gaseous tris(trimethylsilyl)antimony (Sb(SiMe3)3), Sb atom (bonded to 3 Si), isolated, in vacuum / r2SCAN ΔSCF on r2SCAN+rVV10 geometries (remark: its lab check passed, but lacked some of these elements; its calibration, in a metal, may not carry over) / core-level Sb 3d5/2 binding energy (from the vacuum level, calibrated to one measured line) 532.95 eV